First-principles data

the aqueous cleavage of the Si-C bond of Si(OH)3-CH2SiH3 (a cluster model of SiC or SiCO) by HF, no further explicit waters, etchant at 1 mol/L, associative path by PBE0-D3(BJ)/SMD//B3LYP-D4 (remark: this method missed its lab check; the change with temperature is unreliable) -> log₁₀(k_TST/s⁻¹) per bond (80 °C, [etchant] = 1 M) -10.6
aqueous SiCl3-Cl + OH⁻ reaction (Si-Cl bond broken), 3 additional explicit H₂O, etchant at 1 mol L⁻¹, associative reaction path by PBE0-D3(BJ)/SMD//B3LYP-D4 (remark: this method missed its lab check; the change with temperature is unreliable) -> log₁₀(k_TST/s⁻¹) per bond (80 °C, [etchant] = 1 M) 3.1
water-induced Ta–N bond breaking at an oxidized tantalum nitride surface under aqueous conditions (cluster model: TaO(OH)2-NHTaO(OH)2), 3 extra explicit H2O, pure water, hydrolysis reaction by PBE0-D3(BJ)/SMD//B3LYP-D4 (remark: this method missed its lab check; the change with temperature is unreliable; the metal has fewer neighbors than in many solids, so may react far more easily than its film; the metal may hold too few waters; ωB97M-V's barriers on metals are below measured ones; forms with a further bridge, which can be much lower, were left out) -> lg(k/s⁻¹) per bond from Eyring theory in pure H2O at 80 °C 6.8, lg(k/s⁻¹) per bond from Eyring theory in pure H2O at 160 °C 8.0
the aqueous cleavage of the Si-N bond of Si(NHSiH3)3-NH2 (a cluster model of silicon nitride) by OH⁻, 3 further explicit waters, etchant at 1 mol/L, associative path by DLPNO-CCSD(T)/CBS//B3LYP-D4 plus ωB97M-V/SMD solvation (remark: this method missed its lab check; the change with temperature is unreliable; ωB97M-V's Si-N barriers are far below those from measured etch rates) -> log₁₀(k_TST/s⁻¹) per bond (80 °C, [etchant] = 1 M) 2.4
the aqueous cleavage of the Si-O bond of Si(CH3)-O at a corner of the cage Si4O6, whose other corners bear H (a cluster model of a low-k organosilicate) by F⁻, 3 further explicit waters, etchant at 1 mol/L, associative path by ωB97M-V/C-PCM//B3LYP-D4 (remark: this method missed its lab check; the change with temperature is unreliable) -> log₁₀(k_TST/s⁻¹) per bond (80 °C, [etchant] = 1 M) 4.3
the aqueous cleavage of the P-F bond of [PH(O)2-F]⁻ by acid hydrolysis with H3O⁺, 3 further explicit waters, etchant at 1 mol/L, associative path by DLPNO-CCSD(T)/CBS//B3LYP-D4 plus ωB97M-V/SMD solvation (remark: this method missed its lab check; the change with temperature is unreliable; probably too high, as the hydronium must stay beside the bond) -> log₁₀(k_TST/s⁻¹) per bond (80 °C, [etchant] = 1 M) -2.8, log₁₀(k_TST/s⁻¹) per bond (160 °C, [etchant] = 1 M) -1.7
Si–O bond hydrolysis of the low-k SiCOH model cluster Si(CH3)2F-OSiH3 in liquid water, 3 additional explicit water molecules, pure water, associative mechanism by ωB97M-V/C-PCM//B3LYP-D4 (remark: this method missed its lab check; the change with temperature is unreliable; a lower path may exist) -> lg(k/s⁻¹) per bond from Eyring theory in pure H2O at 80 °C -5.9, lg(k/s⁻¹) per bond from Eyring theory in pure H2O at 160 °C -4.1
ethylenediamine-assisted hydrolysis of the Si–N bond in the silicon nitride cluster model Si(NHSiH3)2(OH)-NHSiH3 in aqueous solution, 3 additional explicit H₂O, etchant at 1 mol L⁻¹, associative reaction path by ωB97M-V/C-PCM//B3LYP-D4 (remark: this method missed its lab check; the change with temperature is unreliable; ωB97M-V's Si-N barriers are far below those from measured etch rates) -> log₁₀(k_TST/s⁻¹) per bond (80 °C, [etchant] = 1 M) 1.0
cleavage of the Zn–O bond of the Zn(OH)(H2O)2–OSn(OH)3 cluster by H3PO4 in aqueous solution (model of In, Ga, Zn or Sn oxide, e.g. IGZO or ITO), extra explicit waters: 3, etchant: 1 M, path: new group binds to the metal first by LC-ωPBE-D3(BJ)/SMD//B3LYP-D4 (remark: this method missed its lab check; the change with temperature is unreliable; the metal has fewer neighbors than in many solids, so may react far more easily than its film; the metal may hold too few waters; ωB97M-V's barriers on metals are below measured ones; forms with a further bridge, which can be much lower, were left out) -> log₁₀(k_TST/s⁻¹) per bond (80 °C, [etchant] = 1 M) 11.1, log₁₀(k_TST/s⁻¹) per bond (160 °C, [etchant] = 1 M) 11.5
Si-O bond breaking by HCl in the water-solvated Si(OSiH3)2(CH3)-OSiH3 cluster model of a low-permittivity organosilicate, 1 M pre-complexed etchant, +3 explicit H2O, direct reaction, no adduct formed by LC-ωPBE-D3(BJ)/SMD//B3LYP-D4 (remark: this method missed its lab check; the change with temperature is unreliable) -> log₁₀(k_TST/s⁻¹) per bond (80 °C, [preassociated etchant] = 1 M) -1.8
oxidation of the Ge–H bond in the Ge cluster model GeH(GeH3)(OH)-H by peracetic acid in aqueous solution, one-step oxidation pathway at c_etchant = 1 M, model with 3 additional explicit H₂O by ωB97M-V/C-PCM//B3LYP-D4 (remark: this method missed its lab check; the change with temperature is unreliable; B3LYP-D4 and ωB97M-V disagree, so the saddle may be misplaced; probably too high, as this functional overestimates saddles with a long O-O bond; ωB97M-V's barriers for Ge and SiGe are far above those from measured etch rates) -> log₁₀(k_TST/s⁻¹) per bond (80 °C, [etchant] = 1 M) -7.9
Y–O bond cleavage in YCl2(H2O)-OY(OH)2(H2O) (a cluster model of Y2O3) by HCl in aqueous solution, pathway with the new ligand coordinating to the metal first, 3 additional explicit waters, preformed etchant complex at 1 mol/L by PBE0-D3(BJ)/SMD//B3LYP-D4 (remark: this method missed its lab check; the change with temperature is unreliable; the metal has fewer neighbors than in many solids, so may react far more easily than its film; the metal may hold too few waters; ωB97M-V's barriers on metals are below measured ones; forms with a further bridge, which can be much lower, were left out) -> log₁₀(k_TST/s⁻¹) per bond (80 °C, [preassociated etchant] = 1 M) 4.7
Si–N bond cleavage by HF together with H3O⁺ in the silicon nitride cluster model Si(NH2)(OH)2-NH2 in aqueous solution, explicit solvation by 3 extra waters, 1 molar etchant in preassociated form, associative channel by PBE0-D3(BJ)/SMD//B3LYP-D4 (remark: this method missed its lab check; the change with temperature is unreliable; ωB97M-V's Si-N barriers are far below those from measured etch rates) -> log₁₀(k_TST/s⁻¹) per bond (80 °C, [preassociated etchant] = 1 M) 5.8
aqueous-phase Al–O bond breaking by the HF2⁻ anion in aluminum silicate modeled by the Al(OH)2(H2O)-OSi(OH)3 cluster, extra explicit waters: 3, etchant: 1 M, path: new group binds to the metal first by DLPNO-CCSD(T)/CBS//B3LYP-D4 plus ωB97M-V/SMD solvation (remark: this method missed its lab check; the change with temperature is unreliable; the metal has fewer neighbors than in many solids, so may react far more easily than its film; the metal may hold too few waters; ωB97M-V's barriers on metals are below measured ones; forms with a further bridge, which can be much lower, were left out) -> log₁₀(k_TST/s⁻¹) per bond (80 °C, [etchant] = 1 M) 2.3
Ta–O bond cleavage in TaO(OH)2-OTaO(OH)2 (a cluster model of Ta2O5) by HF2⁻ in aqueous solution, extra explicit waters: 3, etchant: 1 M, path: new group binds to the metal first by r2SCAN-D4/SMD//B3LYP-D4 (remark: this method missed its lab check; the change with temperature is unreliable; rough, as its top isn't a saddle; the metal has fewer neighbors than in many solids, so may react far more easily than its film; the metal may hold too few waters; ωB97M-V's barriers on metals are below measured ones; forms with a further bridge, which can be much lower, were left out) -> log₁₀(k_TST/s⁻¹) per bond (80 °C, [etchant] = 1 M) 1.2
aqueous cleavage of the Ga-N bond of [Ga(OH)3-NH2]⁻ (a cluster model of GaN in an alkali) by F⁻, extra explicit waters: 3, etchant: 1 M, path: new group binds to the metal first by PBE0-D3(BJ)/SMD//B3LYP-D4 (remark: this method missed its lab check; the change with temperature is unreliable; continuum solvation is poor at so high a charge; the metal has fewer neighbors than in many solids, so may react far more easily than its film; the metal may hold too few waters; ωB97M-V's barriers on metals are below measured ones) -> log₁₀(k_TST/s⁻¹) per bond (80 °C, [etchant] = 1 M) 4.6
the aqueous cleavage of the Si-Si bond of Si(SiH3)2(OH)-SiH3 (a cluster model of silicon) by HF2⁻, 1 further explicit water, etchant at 1 mol/L, associative path by DLPNO-CCSD(T)/CBS//B3LYP-D4 plus ωB97M-V/SMD solvation (remark: this method missed its lab check; the change with temperature is unreliable; rough, as its top isn't a saddle; with so few waters the separated reactants lie too high, so the etchant seems too reactive) -> log₁₀(k_TST/s⁻¹) per bond (80 °C, [etchant] = 1 M) -0.7
Ga–N bond cleavage in GaCl2(H2O)-NH2 (a cluster model of GaN) by H3PO4 in aqueous solution, extra explicit waters: 3, etchant: 1 M, path: new group binds to the metal first by PBE0-D3(BJ)/SMD//B3LYP-D4 (remark: this method missed its lab check; the change with temperature is unreliable; the metal has fewer neighbors than in many solids, so may react far more easily than its film; the metal may hold too few waters; ωB97M-V's barriers on metals are below measured ones) -> log₁₀(k_TST/s⁻¹) per bond (80 °C, [etchant] = 1 M) 3.5, log₁₀(k_TST/s⁻¹) per bond (160 °C, [etchant] = 1 M) 3.5
Si–O bond cleavage in Si(OSiH3)2(OH)-OH (a cluster model of SiO2) by H3PO4 in aqueous solution, 3 additional explicit H₂O, etchant at 1 mol L⁻¹, associative reaction path by r2SCAN-D4/SMD//B3LYP-D4 (remark: this method missed its lab check; the change with temperature is unreliable) -> log₁₀(k_TST/s⁻¹) per bond (80 °C, [etchant] = 1 M) 2.1, log₁₀(k_TST/s⁻¹) per bond (160 °C, [etchant] = 1 M) 2.1
In–O bond cleavage in InF2(H2O)-OIn(OH)2(H2O) (a cluster model of In2O3) by HF in aqueous solution, extra explicit waters: 3, etchant: 1 M, path: new group binds to the metal first by LC-ωPBE-D3(BJ)/SMD//B3LYP-D4 (remark: this method missed its lab check; the change with temperature is unreliable; the metal has fewer neighbors than in many solids, so may react far more easily than its film; the metal may hold too few waters; ωB97M-V's barriers on metals are below measured ones; forms with a further bridge, which can be much lower, were left out) -> log₁₀(k_TST/s⁻¹) per bond (80 °C, [etchant] = 1 M) 5.5
the aqueous cleavage of the Si-Si bond of SiH(OH)2-SiH3 (a cluster model of silicon) by OH⁻, 3 further explicit waters, etchant at 1 mol/L, associative path by r2SCAN-D4/SMD//B3LYP-D4 (remark: this method missed its lab check; the change with temperature is unreliable) -> log₁₀(k_TST/s⁻¹) per bond (80 °C, [etchant] = 1 M) 6.5
Al–O bond cleavage in Al(OH)2(H2O)-OAl(OH)2(H2O) (a cluster model of Al2O3) by Cl⁻ in aqueous solution, extra explicit waters: 3, etchant: 1 M, path: new group binds to the metal first by PBE0-D3(BJ)/SMD//B3LYP-D4 (remark: this method missed its lab check; the change with temperature is unreliable; the metal has fewer neighbors than in many solids, so may react far more easily than its film; the metal may hold too few waters; ωB97M-V's barriers on metals are below measured ones; forms with a further bridge, which can be much lower, were left out) -> log₁₀(k_TST/s⁻¹) per bond (80 °C, [etchant] = 1 M) 5.8
Si-O hydrolysis aided by H2NCH2CH2NH2 (aqueous, SiO2 modeled as the cluster Si(OSiH3)2(OH)-OSiH3), 3 additional explicit H₂O, etchant at 1 mol L⁻¹, associative reaction path by LC-ωPBE-D3(BJ)/SMD//B3LYP-D4 (remark: this method missed its lab check; the change with temperature is unreliable) -> log₁₀(k_TST/s⁻¹) per bond (80 °C, [etchant] = 1 M) 3.9
aqueous cleavage of the Si-O bond of Si((CH2)3NH2)(OH)2-OSiH3 (a cluster model of a low-k film or a silane's monolayer) by HF with H3O⁺, explicit solvation by 3 extra waters, 1 molar etchant in preassociated form, associative channel by r2SCAN-D4/SMD//B3LYP-D4 (remark: this method missed its lab check; the change with temperature is unreliable) -> log₁₀(k_TST/s⁻¹) per bond (80 °C, [preassociated etchant] = 1 M) 6.2
Si–C bond hydrolysis of the low-k SiCOH model cluster Si(OSiH3)2(OH)-CH3 in liquid water, 3 additional explicit water molecules, pure water, associative mechanism by ωB97M-V/C-PCM//B3LYP-D4 (remark: this method missed its lab check; the change with temperature is unreliable) -> lg(k/s⁻¹) per bond from Eyring theory in pure H2O at 80 °C -20.1, lg(k/s⁻¹) per bond from Eyring theory in pure H2O at 160 °C -15.8
the aqueous cleavage of the Si-Ge bond of Si(GeH3)2F-GeH3 (a cluster model of SiGe) by F⁻, 3 further explicit waters, etchant at 1 mol/L, associative path by ωB97M-V/C-PCM//B3LYP-D4 (remark: this method missed its lab check; the change with temperature is unreliable; ωB97M-V's barriers for Ge and SiGe are far above those from measured etch rates) -> log₁₀(k_TST/s⁻¹) per bond (80 °C, [etchant] = 1 M) 5.3
the aqueous cleavage of the Si-O bond of Si(OSiH3)(OH)2-OSiH3 (a cluster model of SiO2) by HF with HCl, 3 further explicit waters, etchant at 1 mol/L, its parts already together, associative path by ωB97M-V/C-PCM//B3LYP-D4 (remark: this method missed its lab check; the change with temperature is unreliable) -> log₁₀(k_TST/s⁻¹) per bond (80 °C, [preassociated etchant] = 1 M) 1.9
the aqueous cleavage of the Si-H bond of Si(SiH3)3-H (a cluster model of silicon) by acid hydrolysis with H3O⁺, 3 further explicit waters, etchant at 1 mol/L, direct path with no adduct by DLPNO-CCSD(T)/CBS//B3LYP-D4 plus ωB97M-V/SMD solvation (remark: this method missed its lab check; the change with temperature is unreliable; probably too high, as the hydronium must stay beside the bond) -> log₁₀(k_TST/s⁻¹) per bond (80 °C, [etchant] = 1 M) -10.8, log₁₀(k_TST/s⁻¹) per bond (160 °C, [etchant] = 1 M) -7.9
Si–C bond hydrolysis of the low-k SiCOH model cluster SiF3-CH3 in liquid water, 4 additional explicit water molecules, pure water, associative mechanism by LC-ωPBE-D3(BJ)/SMD//B3LYP-D4 (remark: this method missed its lab check; the change with temperature is unreliable) -> lg(k/s⁻¹) per bond from Eyring theory in pure H2O at 80 °C -11.0, lg(k/s⁻¹) per bond from Eyring theory in pure H2O at 160 °C -8.4
Si–Si bond rupture in aqueous medium with HCl as the etching species (silicon represented by the cluster Si(OH)3–SiH3), 1 M pre-complexed etchant, +3 explicit H2O, direct reaction, no adduct formed by r2SCAN-D4/SMD//B3LYP-D4 (remark: this method missed its lab check; the change with temperature is unreliable) -> log₁₀(k_TST/s⁻¹) per bond (80 °C, [preassociated etchant] = 1 M) -7.0
aqueous Si-Si hydrolysis in SiGe modeled as the SiH2(OH)-Si(SiH3)(GeH3)2 cluster, direct mechanism in pure water, no adduct, 3 extra explicit H2O by LC-ωPBE-D3(BJ)/SMD//B3LYP-D4 (remark: this method missed its lab check; the change with temperature is unreliable) -> lg(k/s⁻¹) per bond from Eyring theory in pure H2O at 80 °C -2.6, lg(k/s⁻¹) per bond from Eyring theory in pure H2O at 160 °C -1.5
aqueous cleavage of the Al-O bond of Al(OH)2(H2O)-OSi(OH)3 (a cluster model of a silicate of Al) by acid hydrolysis with H3O⁺, with 3 extra water molecules treated explicitly, 1 mol L⁻¹ etchant, via hydrolysis by DLPNO-CCSD(T)/CBS//B3LYP-D4 plus ωB97M-V/SMD solvation (remark: this method missed its lab check; the change with temperature is unreliable; the metal has fewer neighbors than in many solids, so may react far more easily than its film; the metal may hold too few waters; ωB97M-V's barriers on metals are below measured ones; forms with a further bridge, which can be much lower, were left out) -> log₁₀(k_TST/s⁻¹) per bond (80 °C, [etchant] = 1 M) 6.9, log₁₀(k_TST/s⁻¹) per bond (160 °C, [etchant] = 1 M) 6.3